Computed values

| Formula | Method | Remark | Defect formation energy at the boundary minus that of the same defect in bulk RhAl [eV] |
|---|---|---|---|
| diffusion of F interstitials along the Σ3 (112) symmetric tilt boundary with [1-10] tilt axis in CsCl-type RhAl | r²SCAN | not checked against measurements | -1.49 |